ScGe2SbSe5 (P3m1, no. 156) by LDA → mean density of states in a window of roughly ±0.2 eV centred on EF 0.239 states/eV per atom
Ge7Si3 (R3m) by PBEsol → elastic constant C13 31.57 GPa, elastic constant C33 163.2 GPa, elastic constant C44 48.23 GPa, VRH Poisson's ratio 0.213, hardness (Vickers, empirical estimate) 8.139 GPa, polycrystalline longitudinal sound velocity 5.729 km/s
ordered TiS0.5Se1.5 (P-1, no. 2) by rVV10 → softest optical mode frequency at q = 0 (negative if unstable) 31.04 cm^-1
CrB-type yttrium monosilicide by AM05 → mean density of states in a window of roughly ±0.2 eV centred on EF 0.533 states/eV per atom, mean carrier speed at the Fermi energy 4.234 10⁵ m/s
TiNbNi2Zn2 (P-3m1, no. 164), ε = +2% along [1-100], all other strain components zero by rMS-RPBEl → computed E_gap 0.0 eV
Zn8Al (I4/mmm, no. 139) by r²SCAN+rVV10 → mean density of states in a window of roughly ±0.2 eV centred on EF 0.270 states/eV per atom
Hf3S2Se2Te2 (P3m1, no. 156) by r²SCAN+D3(BJ) → mean density of states in a window of roughly ±0.2 eV centred on EF 0.157 states/eV per atom
B4NAs3 (Pmm2, no. 25) by LDA → volume per atom 11 Å³/atom
lithium rubidium sulfate (F-43m, no. 216) by HSE06 → crystal density 2.739 g cm⁻³, average distance from each atom to its closest neighbor 1.775 angstrom, unit-cell parameter a 7.703 angstrom, ⟨dNN⟩ (Rb site, 16-fold coordination) 3.260 angstrom
CuIn4AlS8 (P-42m), on the lattice of CuIn4AlSe8 by HSE06 → computed E_gap 1.4 eV
VZr2S6 (P-31m, no. 162) by PBEsol+DMFT → largest local d moment surviving at long times in the paramagnet 1.062 μ_B, largest instantaneous d-shell magnetic moment 1.906 μ_B, quasiparticle mass renormalisation 1.942
NbPt2Se4Te2 (C2/m, no. 12), with the lattice vectors of VPt2Se4Te2 by r²SCAN+rVV10 → softest optical mode frequency at q = 0 (negative if unstable) -143.5 cm^-1
Cr2PtAu5 (I4/mmm, no. 139) by PET-OMat-S (machine-learned potential) → elastic constant C44 53.91 GPa, VRH Poisson's ratio 0.375, polycrystalline longitudinal sound velocity 3.185 km/s, S-wave velocity of the polycrystalline material 1.422 km/s, Debye temperature (elastic) 186.2 K
Li3H2At (I4/mmm, no. 139) by PET-MAD-S 1.6 (machine-learned potential) → volume per atom 15 Å³/atom
trinickel silicide (I4/mmm, no. 139) by PBEsol → ρλ perpendicular to the c-axis 12.44 10⁻¹⁶ Ω m², ρλ figure of merit for c-axis transport 5.222 10⁻¹⁶ Ω m², energy per atom referenced to the Pm-3m structure 52.79 meV per atom
KAgF2 (P63/mmc, no. 194), (11-20)-plane biaxial strain: -3% by PBEsol (remark: without LO-TO splitting) → highest phonon wavenumber at q = 0 (without LO–TO splitting) 349 cm^-1
SiAsH (P3m1, no. 156) by rev-vdW-DF2 → ΔHf 0.0 eV atom⁻¹
CaTlSbBr6 (P312, no. 149) by PBEsol → volume per atom 36 Å³/atom
PbMnF6 (R-3m, no. 166) by N12 → ΔHf -2.4 eV atom⁻¹
MgZrZn (P4/nmm, no. 129), (001)-plane biaxial strain: +3.6% by HSE12s → softest optical mode frequency at q = 0 (negative if unstable) 95.06 cm^-1
L12 TaCo3 (Pm-3m) by PBEsol+DMFT → largest local d moment surviving at long times in the paramagnet 0.201 μ_B, largest instantaneous d-shell magnetic moment 1.439 μ_B, quasiparticle mass renormalisation 1.469
ordered Sn0.5Si0.5PbO4 (Cmmm, no. 65) by PBEsol → softest optical mode frequency at q = 0 (negative if unstable) 56.89 cm^-1
Hg4S3Se (Pmn21) by HSE06 → computed E_gap 0.3 eV
CV2 (P-3m1), +1% uniaxial strain along [0001] by r²SCAN (remark: without LO-TO splitting) → highest phonon wavenumber at q = 0 (without LO–TO splitting) 681 cm^-1
Au5Cu (P-3m1) by HSE06 → mean density of states in a window of roughly ±0.2 eV centred on EF 0.238 states/eV per atom
MgTaCu4 (F-43m, no. 216) by r²SCAN → room-temperature resistivity 37 μΩ cm
NbZrCN (R3m, no. 160), with the lattice vectors of VZrCN by r²SCAN+SOC → mean density of states in a window of roughly ±0.2 eV centred on EF 0.292 states/eV per atom
PdAuNiIn (Pmmm, no. 47) by LDA (remark: doubtful: it includes the strain energy of another functional's geometry) → ΔHf -0.3 eV atom⁻¹
SrLa2Ga3 (P4/mmm) by PBEsol → ΔHf -0.5 eV atom⁻¹
ordered Sn0.25Si0.75 (Imm2, no. 44), ε_[001] = -1.6%, uniaxial by M08-HX → computed lowest direct bandgap 2.662 eV
LaSc5O9 (Cm, no. 8), ε = -2.4% along [010], all other strain components zero by CAM-B3LYP+SOC → computed E_gap 7.9 eV
MnAlF5 (Immm, no. 71), (100)-plane biaxial strain: +1.6% by CHGNet 0.3.0 (machine-learned potential) (remark: without LO-TO splitting) → highest phonon wavenumber at q = 0 (without LO–TO splitting) 611 cm^-1